{"formula": "near-interface Si vacancy at SiO2 on Si(001) (model 2)", "case": "2.7 Å into the Si from interface 1", "xc": "HSE06", "remark": "one site in one model; shallow levels aren't counted; includes a wider rearrangement of the stack", "energetically favored charge state with EF at the VBM of silicon [e]": 1, "q(EF = EC), Si [e]": -1}
{"formula": "S_Si close to the Si3N4–Si(001) interface", "case": "3.3 Å into the Si from interface 1", "xc": "r²SCAN", "remark": "one site in one model; shallow levels aren't counted", "energetically favored charge state with EF at the VBM of silicon [e]": 2, "q(EF = EC), Si [e]": 1}